Computed values

* orthorhombic ZnWO₃F₂ (Cmcm), Al_Zn defect, in the growth that favours it most: r2SCAN with HSE06 band edges (remark: further charges may be stable) defect formation energy ΔHD,q (q = +1, EF = EV) -3.29 eV, defect formation energy ΔHD,q (q = 0, EF = EV) 1.19 eV
* cubic ordered Cd₀.₇₅Zn₀.₂₅Se (P4̄3m), v_Zn defect: r2SCAN+rVV10 with HSE06 band edges number of unpaired electrons in the +2 charge state 0.00, number of unpaired electrons in the -1 charge state 1, number of unpaired electrons in the -2 charge state 0.00